[DFT-r2SCAN] vacant O site near the interface of (001)-oriented monoclinic HfO2 on amorphous SiO2, 2.6 Å into the monoclinic HfO2 from interface 2, total charge +1, reaction: H in the O vacancy → the vacancy + H on a nearby anion (remark: one path at one site in one model; not checked against measurements): energy barrier from the initial state to the transition state = 3.47 eV, reverse barrier = 0.35 eV, energy of the final state relative to the initial state = 3.12 eV
[r²SCAN+rVV10] tetragonal (P42/nmc) ZrO2 with N on 1.56% of the anion sites and Cl on 1.56% of the anion sites, stress-free, Zr32O62NCl cell: effective coordination number of Zr = 6.4, average bond length of Zr = 2.146 Å, effective coordination number of O = 3.2, average bond length of O = 2.146 Å, effective coordination number of N = 3.9, average bond length of N = 2.113 Å